Within r²SCAN+rVV10, PbB2O3F2 (P31m, #157) is found to have a unit-cell edge length a of 4.511 Å, a unit-cell parameter c of 4.626 Å, a mass density of 6.411 g/cc, an average nearest-neighbor distance of 1.582 Å and an average spacing between neighboring layers of 4.626 Å.
Within PBEsol, Ni2CoSb (P4/mmm, #123) is found to have a N(E) within ~0.4 eV of EF of 0.895 states/eV per atom.
A (10-10)-oriented film of Cu3Ca2 (about 11 Å thick, with Sr for the outermost Ca) was studied in HSE06, where its theoretical bandgap equals 0.00 eV.
Within PBEsol, the Zn_Cd^0 defect (site 2 of 4) in ZnCd4STe4 (Cm, #8) (30-atom cell, from the pure elements) is found to have a formation enthalpy of -0.05 eV.
Within HSE06, chalcopyrite CdGeAs2 is found to have a hole conductivity effective mass (directional harmonic mean) of 0.076 m₀. Experimentally, it has a hole mass of 0.3 m_e (chalcopyrite, 300 K).
Within PBEsol, the (100) surface of TaPd2Au6 (C2/m) (11.7 Å film) is found to have an electron work function of 4.76 eV.
Within LDA, the Br_B defect in AlB2-type MgB2 (P6/mmm, #191) (1 in 48) (remark: doubtful: it includes the strain energy of another functional's geometry) is found to have a substitution energy E_sub of 2.71 eV.
A (0001)-oriented film of Co4Fe (about 8 Å thick ({111} on the underlying cubic axes), with Ni for the outermost Co) was studied in PBEsol, where its electron work function equals 4.40 eV.
Sn substituting for Ga in ReGaSi (P4/nmm) (1 in 16) was studied in mBEEF, where its theoretical energy gap between occupied and unoccupied states equals 0.000 eV.
Within WC, a (110) slab of VGeO4 (I41md, #109) (4.4 Å film) is found to have a net magnetization of 0.17 μ_B/atom.
Within HSE12s, Bi substituting for Te in a sheet of Ga2S2Te (1 in 12) is found to have a N(E) within ~0.4 eV of EF of 0.166 states/eV per atom.
Within r²SCAN, the (010) surface of Ti2CoNiSi2 (Pmc21) (6.9 Å film) is found to have an average nearest-neighbor distance of 2.353 Å, a z_max − z_min of the slab's atomic positions of 5.539 Å and a shortest interatomic distance of 2.236 Å.